At the PBEsol on HSE06 geometries level, yttrium on the hafnium site adjacent to strontium on the hafnium site in ferroelectric orthorhombic HfO2 (charge 0, spin 1/2, about C1 symmetry, nucleus: Hf with 7 O at 2.06 to 2.20 Å, 2.12 Å from the atom with the most spin) (remark: a lower, rearranged state exists; the electron may be partly the host's own; the isotropic part lacks core polarization) shows a Hf-177 isotropic HFCC of -16.8 MHz and an axial part (A∥ − A_iso)/2 of the ¹⁷⁷Hf hyperfine tensor of 0.37 MHz.